monoclinic gallia, As_O, O site in a shell of 3 Ga, mean radius 1.91 Å, charge states +1 and 0 with net moments of 0 μB and 1 μB respectively, the +1 state being metastable by DD-r2SCAN (remark: one charge is never the lowest (negative U)) → configuration-coordinate difference ΔQ between the q = +1 and q = 0 equilibrium geometries 5.31 amu^½ Å, peak atomic displacement for the +1/0 charge-state pair 0.76 Å
monoclinic hafnium dioxide (P2_1/c, no. 14), N_O–H_i complex, O site in a shell of 3 Hf, mean radius 2.08 Å, charge states +3 and +2 with net moments of 1 μB and 0 μB respectively, the +3 state being metastable by DFT (r2SCAN) (remark: it has rearranged away from the named sites; one charge is never the lowest (negative U); the pair isn't bound at some charges; one charge would lose its carrier to a band) → configuration-coordinate difference ΔQ between the q = +3 and q = +2 equilibrium geometries 2.38 amu^½ Å, peak atomic displacement for the +3/+2 charge-state pair 0.16 Å
an O vacancy near the interface of amorphous Al2O3 on amorphous InGaZn4O7, 0.4 Å into the amorphous Al2O3 from interface 2, at a site bonded to 2 Al + 1 In by hybrid DFT (HSE06) (remark: one site in one model; one charge is only metastable; a nearby site is lower; a lower state of another sort isn't counted; includes a wider rearrangement of the stack; not converged with the cell's size; an unsure charge correction; a lower structure may be missing; this method missed its lab check; includes rebonding) → configuration-coordinate difference ΔQ between the +2 and 0 charge states 27.1 amu^½ Å
InGaZnO4 (indium gallium zinc oxide) (P2/m, no. 10), Ir_Ga, ordered-cation model, N↑ − N↓ equivalent to 1 μB at q = +3 and 0 μB at q = +2 by DFT (r2SCAN) (remark: one charge would lose its carrier to a band) → configuration-coordinate difference ΔQ between the q = +3 and q = +2 equilibrium geometries 1.82 amu^½ Å, peak atomic displacement for the +3/+2 charge-state pair 0.07 Å
HfZrO4 (hafnium zirconate) (Pc, no. 7), V_Zr, total magnetic moment 1 μB for q = -3 and 0 μB for q = -4, metastable configuration at q = -4 by hybrid DFT (HSE06) (remark: one charge is never the lowest (negative U)) → configuration-coordinate difference ΔQ between the q = -3 and q = -4 equilibrium geometries 3.35 amu^½ Å, peak atomic displacement for the -3/-4 charge-state pair 0.27 Å
O-vacancy defect near the interface of an amorphous SiO2 film on amorphous InGaZnO4, interface 2, depth 1.5 Å into a-SiO2, 2 silicon neighbors by hybrid DFT (HSE06) (remark: one site in one model; one charge is only metastable; includes a wider rearrangement of the stack; not converged with the cell's size; this method missed its lab check; includes rebonding) → configuration-coordinate difference ΔQ between the +2 and +1 charge states 26.2 amu^½ Å
low quartz (silicon dioxide), Mg_Si, total magnetic moment 1 μB for q = -1 and 0 μB for q = -2 by HISS → configuration-coordinate difference ΔQ between the q = -1 and q = -2 equilibrium geometries 2.48 amu^½ Å, peak atomic displacement for the -1/-2 charge-state pair 0.23 Å
Si (elemental silicon), Cl_Si, total magnetic moment 1 μB for q = +2 and 0 μB for q = +1 by DD-r2SCAN (remark: the spin is unsure; may be a broken-symmetry spin state) → configuration-coordinate difference ΔQ between the q = +2 and q = +1 equilibrium geometries 1.45 amu^½ Å, peak atomic displacement for the +2/+1 charge-state pair 0.19 Å
wurtzite GaN (P63mc), interstitial W, net spin 1 μB at charge +1 and 0 μB at charge 0 by DFT (r2SCAN) (remark: the same atoms are lower as another defect) → configuration-coordinate difference ΔQ between the q = +1 and q = 0 equilibrium geometries 2.47 amu^½ Å, peak atomic displacement for the +1/0 charge-state pair 0.11 Å
N vacancy near the interface of Si3N4 on the polar faces of Al0.25Ga0.75N, 1.2 Å into the amorphous Si3N4 from interface 1, the metal face, (0001), of Al0.25Ga0.75N against Si3N4, at a site bonded to 1 Ga + 2 Si by hybrid DFT (HSE06) (remark: one site in one model; this method missed its lab check; includes rebonding) → configuration-coordinate difference ΔQ between the +3 and +1 charge states 9.1 amu^½ Å
Ge (germanium), Pt_Ge, total magnetic moment 1 μB for q = -1 and 0 μB for q = -2 by hybrid DFT (HSE06) (remark: the spin is unsure) → configuration-coordinate difference ΔQ between the q = -1 and q = -2 equilibrium geometries 3.71 amu^½ Å, peak atomic displacement for the -1/-2 charge-state pair 0.16 Å
4H-carborundum, Ga_Si–V_C complex, hk configuration, Si(h) and C(k) sites, total magnetic moment 0 μ_B for q = +1 and 1 μ_B for q = 0 by HISS → configuration-coordinate difference ΔQ between the q = +1 and q = 0 equilibrium geometries 1.42 amu^½ Å, peak atomic displacement for the +1/0 charge-state pair 0.14 Å
interstitial H near the interface of amorphous HfO2 on monolayer MoS2, 4.3 Å into the amorphous HfO2 from interface 1, bonded to 1 Hf + 1 O at charge +1, bonded to 2 Hf at charge -1 by HSE06+D3(BJ) (remark: one site in one model; a metastable level; its depth differs with its charge; this method missed its lab check; includes rebonding) → configuration-coordinate difference ΔQ between the 0 and -1 charge states 10.9 amu^½ Å
zinc-blende SiGe, Ni_Si, ordered alloy, total magnetic moment 1 μB for q = +1 and 2 μB for q = 0 by hybrid DFT (HSE06) (remark: the same atoms are lower as another defect; the spin is unsure) → configuration-coordinate difference ΔQ between the q = +1 and q = 0 equilibrium geometries 1.73 amu^½ Å, peak atomic displacement for the +1/0 charge-state pair 0.07 Å
GaAs (gallium(III) arsenide), Si_Ga–V_As complex, total magnetic moment 0 μB for q = +2 and 1 μB for q = +1, metastable configuration at q = +2 by DFT (r2SCAN) (remark: one charge is never the lowest (negative U); the pair isn't bound at some charges) → configuration-coordinate difference ΔQ between the q = +2 and q = +1 equilibrium geometries 11.75 amu^½ Å, peak atomic displacement for the +2/+1 charge-state pair 0.86 Å
wurtzite AlN (P63mc), Zr on Al's site, net spin 1 μB at charge 0 and 2 μB at charge -1 by DFT (r2SCAN) → configuration-coordinate difference ΔQ between the q = 0 and q = -1 equilibrium geometries 1.67 amu^½ Å, peak atomic displacement for the 0/-1 charge-state pair 0.15 Å